We ran LC-ωPBE on AlB₂P₂As [Imm2] (+1% biaxial strain in the (100) plane) and found that its calculated direct band gap is 6.009 eV.

We ran LDA on Al₂NP [Pmc2₁] (-2% biaxial strain in the (010) plane) and found that its calculated direct band gap is 0.541 eV.

We ran HSE06 on Cd₃Hg₂S₅ [R3m] (-3% uniaxial strain along [0001]) and found that its calculated direct band gap is 1.147 eV, its strain energy is 5.070 meV per atom and its σ_uniaxial (tensile > 0) is -2.057 GPa.

We ran DSH on CaSn2Te3 [P-3m1] and found that its calculated direct band gap is 0.867 eV.

We ran r²SCAN on InGaAl₃P₅ [R3m] and found that its calculated direct band gap is 1.745 eV.

We ran PBEsol on NaGaAs [C2/m] (-2% biaxial strain in the (001) plane) and found that its calculated direct band gap is 0.495 eV.

We ran HSE06 on Li₂ZnSiS₂Te₂ [C2] and found that its calculated direct band gap is 2.711 eV.

In experiments on CaO (Fm-3m), the smallest direct gap is 6.88 eV (NaCl structure, 2 K, at X). We ran HSE06 on B1 calcia and found that its calculated direct band gap is 5.679 eV.

When zirconium disulphide (ZrS₂) [P6₃mc] is calculated with HSE06+D3, the calculated direct band gap is 2.572 eV.

When KBa₂SbO₅ [Immm] (on the lattice of KBa2BiO5) is calculated with evGW@r2SCAN, the calculated direct band gap is 4.459 eV.

We ran GLLB-SC on Cd3MgSeTe3 [Pmm2] and found that its calculated direct band gap is 1.808 eV.

We ran vdW-DF2 on Cs₂GeCl₅Br [I4mm] and found that its calculated direct band gap is 0.944 eV.